Computed values

BaSrCuAg (space group F-43m) by PBEsol → C44 15.78 GPa, direction-averaged Drude plasma frequency 4.394 eV, ρ_0λ averaged over transport directions 13.42 10⁻¹⁶ Ω m², Poisson's ratio (Hill) 0.286, isotropic aggregate V_P 2.976 km s⁻¹, shear sound speed (polycrystalline) 1.629 km s⁻¹
KInH2F4 (space group I422) by HSE06 → calculated density 3.204 g/cm³, mean nearest-neighbour (NN) spacing 1.568 angstrom, unit-cell parameter a 5.799 angstrom, lattice constant c 7.149 angstrom, average distance from the In site to its 8 nearest neighbors 2.870 angstrom
RuCu2Ag (space group P3m1) by r²SCAN → density of electronic states g(E) within roughly 0.2 eV on either side of the Fermi level 0.751 states/eV per atom, ⟨v_F⟩ 4.476 10⁵ m/s
Co3Si (space group Pm-3m), (111) in-plane biaxial strain of -0.75% by r²SCAN (remark: without LO-TO splitting) → highest-frequency Γ mode without LO–TO splitting 330 cm⁻¹
Cd6MgS7 (space group R3m) by HSE06 → calculated minimum direct band gap 2.332 eV
Y2Ni2Te (space group P-6m2), (0001) in-plane biaxial strain of +1% by PBEsol → density of electronic states g(E) within roughly 0.2 eV on either side of the Fermi level 1.204 states/eV per atom, strain energy 1.493 meV atom⁻¹, half-trace of the in-plane stress tensor (compression negative) 1.250 GPa
NbNiCu2 (space group P4mm) by HSE06 → Debye temperature from elastic wave velocities 352.8 K
MnAu2Ga (space group Fm-3m), uniaxial strain ∥ [110]: +1.2% by HSE06 → mean atomic volume 16.8 Å3/atom
Ag2Cu3Ge (space group R-3m) by r²SCAN → density of electronic states g(E) within roughly 0.2 eV on either side of the Fermi level 0.298 states/eV per atom, direction-averaged Drude plasma frequency 6.426 eV, Drude plasma frequency for light polarized in the basal plane 5.874 eV, intraband plasma frequency ω_p (E ∥ c) 7.408 eV, ρ_0λ averaged over transport directions 10.66 10⁻¹⁶ Ω m², (ρλ)_ab 12.88 10⁻¹⁶ Ω m²
lanthanum indate (space group R-3c) by r2SCAN+D4 → average ε_∞ 4.490, orientationally averaged refractive index in the long-wavelength limit 2.119, birefringence Δn (n_e − n_o) -0.118
MgYPdRh (space group F-43m) by r²SCAN (remark: without LO-TO splitting) → highest-frequency Γ mode without LO–TO splitting 249 cm⁻¹
Y2TiAl9 (space group P-3m1) by MS-B86bl → mean atomic volume 18.1 Å3/atom